## Mg2Bi4NaO4F9 [Cc]
HSE results
net magnetization: 0.00 μB per atom

## Na2Hf3O8 [P21/m]
r2SCAN0 results
volume per atom: 15.8 Å³ per atom

## Ta4K3RbO12 [Im-3m]
r²SCAN results
mass per unit volume: 7.23 g/cm^3
energy relative to the most stable decomposition products: 7 meV per atom
E_coh per atom: 6.36 eV atom⁻¹

## NF3 [P63mc]
BSE on r2SCAN results
linear dichroism at the N 1s absorption edge: 15.86 Mb
redshift of the first nitrogen K-edge peak from the conduction band onset by the Bethe-Salpeter equation: 9.7 eV

## GaAl2P3 [Cc]
r²SCAN results
shear modulus μ: 53 GPa
Young's modulus (Y): 134 GPa

## ZnMgO2 [P3m1]
G0W0 from r2SCAN (with r2SCAN's spin-orbit coupling added) results
computed minimum direct gap minus fundamental gap from G0W0 with spin-orbit coupling: 0.00 eV

## AgMgAs(100) [F-43m]
r²SCAN results
γ_surf: 0.57 J/m2

## ScAgS2 [I41/amd]
HSE results
computed smallest direct band-gap energy Eg,dir: 2.50 eV

## Bi2Rh3Y(10-11) [P6/mmm]
r2SCAN+rVV10 results
remark: perhaps lowered by a distortion
γ_surf: 1.02 J/m2

## KCuAl2Te4 [C2/c]
r²SCAN results
mass per unit volume: 4.02 g/cm^3
E_coh per atom: 3.24 eV atom⁻¹

## Au2Zn2CuAgSi2Te8 [P2]
r2SCAN's bands fitted to HSE06's (with spin-orbit coupling) results
bandgap of the input band structure (HSE06 with SOC): 0.91 eV

## Au2Cs(010) [Pmma]
r2SCAN+rVV10 results
γ_surf: 0.37 J/m2

## Pt2Pd2Ni4Zn3CdO16 [C2]
r2SCAN+U, from the elastic constants results
longitudinal elastic wave velocity of the polycrystalline aggregate: 5.82 km s⁻¹
polycrystalline transverse sound velocity: 2.73 km s⁻¹
Debye characteristic temperature from elastic data: 408 K

## Li4CdP2 [Cc]
r2SCAN+rVV10 results
computed band-gap energy: 1.52 eV

## CrSrF4 [I4/mcm]
r2SCAN+U results
formation energy per atom: -3.50 eV atom⁻¹

## TaCsO3 [C2/m]
HSE results
computed band-gap energy: 5.05 eV